Computed values

reaction MoCpN(CO)2* → MoCpN(CO)* + CO* on Mo(110); optB88-vdW//rev-vdW-DF2 (remark: the same calculation in rev-vdW-DF2 missed its lab check); activation barrier from the adsorbed reactant: 1.01 eV
the reaction WF4* → WF3* + F* on W(110); optB88-vdW//rev-vdW-DF2 (remark: the same calculation in rev-vdW-DF2 missed its lab check); activation barrier from the adsorbed reactant: 0.67 eV; energy of the transition state relative to the gas-phase reactant: -3.66 eV
the reaction Al(CH3CH(CH2)CH3)F2* → Al(CH3CH(CH2)CH3)F* + F* on Al-terminated Al3Ta(110); r²SCAN+rVV10//rev-vdW-DF2 (remark: the same calculation in rev-vdW-DF2 missed its lab check); activation barrier from the adsorbed reactant: 0.87 eV; energy of the transition state relative to the gas-phase reactant: -1.67 eV
bond scission of adsorbed Al(CH₃)F that gives AlF* and CH₃* on the Al-terminated (100) surface of RuAl; optB88-vdW//rev-vdW-DF2 (remark: the same calculation in rev-vdW-DF2 missed its lab check); activation barrier from the adsorbed reactant: 0.54 eV
the reaction cyclo[C(CHC)CCCHCH]* → CCHCHC(C)CHC* on Ru(0001); RPBE//rev-vdW-DF2; activation barrier from the adsorbed reactant: 0.17 eV
the reaction SiHI2* → SiI2* + H* on Si-terminated tetragonal MoSi2(112); r²SCAN+rVV10//rev-vdW-DF2 (remark: the same calculation in rev-vdW-DF2 missed its lab check); activation barrier from the adsorbed reactant: 0.62 eV
the reaction Al(CH3)ClF* → AlClF* + CH3* on Al-terminated γ-TiAl(110); optB88-vdW//rev-vdW-DF2 (remark: the same calculation in rev-vdW-DF2 missed its lab check); activation barrier from the adsorbed reactant: 0.62 eV; energy of the transition state relative to the gas-phase reactant: -1.20 eV
loss of one H atom from adsorbed CH₃CHCH to the surface, forming CH₃CCH* and H*, on Al-terminated CuAl₂(001) (θ phase); RPBE//rev-vdW-DF2; activation barrier from the adsorbed reactant: 1.07 eV
the reaction CCN* → C2* + N* on Si-terminated NbSi2(10-12); r²SCAN+rVV10//rev-vdW-DF2 (remark: the same calculation in rev-vdW-DF2 missed its lab check; the surface itself rearranges); activation barrier from the adsorbed reactant: 1.17 eV
the reaction Ru(Me-amd)2(CO)2* → Ru(Me-amd)(CO)2* + Me-amd* on Ru/Si-terminated CsCl-type RuSi(110), Me-amd: N,N'-dimethylacetamidinate; RPBE//rev-vdW-DF2 (remark: DFT didn't follow the whole path; the reactant is unbound in this method, so this means little); activation barrier from the adsorbed reactant: 1.37 eV
decomposition of chemisorbed or physisorbed CH₃N to surface-bound CH₂N and H on Al/Co-terminated CoAl(110); optB88-vdW//rev-vdW-DF2 (remark: the same calculation in rev-vdW-DF2 missed its lab check); activation barrier from the adsorbed reactant: 0.47 eV
C₂H₅(a) → CH₃(a) + CH₂(a), IrAl(110), Al/Ir termination; rev-vdW-DF2 (remark: this method missed its lab check); activation barrier from the adsorbed reactant: 1.54 eV
H₂_ad → 2 H_ad on Rh(111) with a preadsorbed O layer of 11.9 atoms nm⁻², 1.01 nm² cell; r²SCAN+rVV10//rev-vdW-DF2 (remark: the same calculation in rev-vdW-DF2 missed its lab check on clean surfaces' barriers; the slab's lower magnetic state isn't used); activation barrier from the adsorbed reactant: 0.16 eV; reverse activation barrier from the separately adsorbed products: 0.35 eV; energy of the transition state relative to the gas-phase reactant: -0.14 eV; energy of the transition state less that on the clean surface, both relative to the gas: 0.50 eV
reaction HMe-amd* → Me-amd* + H* on Co/Si-terminated CoSi(100), HMe-amd: N,N'-dimethylacetamidine, Me-amd: N,N'-dimethylacetamidinate; r²SCAN+rVV10//rev-vdW-DF2 (remark: the same calculation in rev-vdW-DF2 missed its lab check; the slab's lower magnetic state isn't used); activation barrier from the adsorbed reactant: 0.66 eV; energy of the transition state relative to the gas-phase reactant: -1.50 eV
surface reaction Ta(NH₂)F₄* → TaF₄* + NH₂* on the N termination of ε-phase TaN(10-11); RPBE//rev-vdW-DF2 (remark: an earlier saddle may be higher); activation barrier from the adsorbed reactant: 0.73 eV
CH₂CO(ads) → CH₂(ads) + CO(ads) on Ir(211); RPBE//rev-vdW-DF2 (remark: the saddle is mainly another motion than the bond's breaking); activation barrier from the adsorbed reactant: 0.02 eV; energy of the transition state relative to the gas-phase reactant: -1.53 eV
reaction Mo((CH3)3CN)(N(CH3)2)2* → Mo((CH3)3CN)(N(CH3)2)* + N(CH3)2* on Si-terminated Mo3Si(110); r²SCAN+rVV10//rev-vdW-DF2 (remark: the same calculation in rev-vdW-DF2 missed its lab check); activation barrier from the adsorbed reactant: 0.40 eV
reaction Ti(N(CH3)2)(NH2)* → Ti(HN(CH3)2)(NH)* on N/Ti-terminated TiN(100); rev-vdW-DF2 (remark: this method missed its lab check); activation barrier from the adsorbed reactant: 2.19 eV
SiF₂I_ads → SiF₂_ads + I_ads on silicon-terminated NiSi₂(111); rev-vdW-DF2 (remark: this method missed its lab check); activation barrier from the adsorbed reactant: 0.61 eV
SiH₂(CH₃)₂(ads) → SiH₂CH₃(ads) + CH₃(ads) on Co(0001); RPBE//rev-vdW-DF2 (remark: the path may rise further; it probably has a faster way to split; only an estimate, as no saddle converged; further bonds break past the saddle; the reactant is unbound in this method, so this means little); activation barrier from the adsorbed reactant: 0.27 eV
splitting of surface-bound H₂O into surface-bound OH and one hydrogen adatom on the nickel/silicon-terminated (010) face of NiSi (b the shortest axis, c the longest); r²SCAN+rVV10//rev-vdW-DF2 (remark: the same calculation in rev-vdW-DF2 missed its lab check); activation barrier from the adsorbed reactant: 0.11 eV; energy of the transition state relative to the gas-phase reactant: -0.66 eV
reaction Mo((CH3)3CN)(NH2)* → Mo((CH3)3CN)* + NH2* on Mo/N-terminated β-Mo2N(001); r²SCAN+rVV10//rev-vdW-DF2 (remark: the same calculation in rev-vdW-DF2 missed its lab check; the program warned about an electronic state); activation barrier from the adsorbed reactant: 1.45 eV
the reaction TiCl2* → TiCl* + Cl* on Si-terminated C49-TiSi2(021) (axes a < c < b); r²SCAN+rVV10//rev-vdW-DF2 (remark: the same calculation in rev-vdW-DF2 missed its lab check); activation barrier from the adsorbed reactant: 0.14 eV
CH₂CNCH₂(a) → CH₂N(a) + CH₂C(a), RhAl(110), Al/Rh termination; RPBE//rev-vdW-DF2; activation barrier from the adsorbed reactant: 1.08 eV